Cs2Sb (space group Pnma, #62)
functional: revPBE+D3
calculated minimum vertical gap between the valence and conduction bands: 0.54 eV